{"compound": "P41212 TeO2(101) on I-42d SiO2(101)", "method": "r2SCAN+rVV10", "work of separation [J/m²]": 0.98, "interface dipole (ID) [eV]": -0.61}
{"compound": "tetragonal CaHCl(001) covered by orthorhombic PtF4(010)", "method": "r2SCAN+rVV10", "work of separation [J/m²]": 1.15, "interface dipole (ID) [eV]": 3.36}
{"compound": "cubic Ge(100) covered by tetragonal MgGeP2(001)", "method": "r2SCAN+rVV10", "work of separation [J/m²]": 1.36, "interfacial dipole step Δ_dip [eV]": 0.06}
{"compound": "hexagonal SrTa4O11(11-20) covered by tetragonal CdGeAs2(100)", "method": "r2SCAN+rVV10", "work of separation [J/m²]": 0.75, "interface dipole (ID) [eV]": 0.43}
{"compound": "cubic Ca2Ta2O7(100) covered by cubic In2O3(100)", "method": "r2SCAN+rVV10", "work of separation [J/m²]": 2.07, "interface dipole (ID) [eV]": 0.33}
{"compound": "cubic HfRu(110) covered by rhombohedral NiS(11-20)", "method": "r2SCAN+rVV10", "work of separation [J/m²]": 2.97, "minimum interfacial distance [Å]": 2.26, "work function difference (NiS minus HfRu) [eV]": 0.89}
{"compound": "LaScO3(010)–Hf(0001) interface", "method": "r2SCAN+rVV10", "remark": "this method failed a lab check: a work of adhesion's change between two substrates", "work of separation [J/m²]": 1.79, "work of adhesion (limited to the metal's work of cohesion) [J/m²]": 1.79, "contact angle [°]": 99}
{"compound": "cubic TiN(100) covered by tetragonal NbAs(001)", "method": "r2SCAN+rVV10", "remark": "the work of separation and contact potential missed their lab checks", "work of separation [J/m²]": 0.98, "minimum interfacial distance [Å]": 2.89}
{"compound": "tetragonal PdSe(110) covered by hexagonal ZrB2(11-20)", "method": "r2SCAN+rVV10", "remark": "this method failed a lab check: work of separation", "work of separation [J/m²]": 1.46}
{"compound": "cubic InP(100) covered by tetragonal MgSiAs2(001), fit 2", "method": "r2SCAN+rVV10", "work of separation [J/m²]": 2.10, "interfacial dipole step Δ_dip [eV]": -0.05}
{"compound": "tetragonal YVO4(100) covered by trigonal BiPO4(10-10)", "method": "r2SCAN+rVV10", "work of separation [J/m²]": 1.32, "interface dipole (ID) [eV]": 0.69}
{"compound": "cubic MgSc2S4(100) covered by hexagonal Cd(0001)", "method": "r2SCAN+rVV10", "remark": "this method failed a lab check: work of separation", "work of separation [J/m²]": 0.55}
{"compound": "orthorhombic CaSO4(010) covered by HfO2(100) [Pca2_1]", "method": "r2SCAN+rVV10", "work of separation [J/m²]": 0.84, "interface dipole (ID) [eV]": 0.68}
{"compound": "P-43m Cu3NbSe4(100) on P4/nmm LaSF(001)", "method": "r2SCAN+rVV10", "work of separation [J/m²]": 0.69, "interface dipole (ID) [eV]": 0.28}
{"compound": "I-42d MgGeAs2(001) on I-42d MgSiAs2(001), fit 2", "method": "r2SCAN+rVV10", "work of separation [J/m²]": 1.98, "interfacial dipole step Δ_dip [eV]": -0.08}
{"compound": "tetragonal ZnSnAs2(110) covered by monoclinic NbSe3(001)", "method": "r2SCAN+rVV10", "remark": "this method failed a lab check: work of separation", "work of separation [J/m²]": 0.40}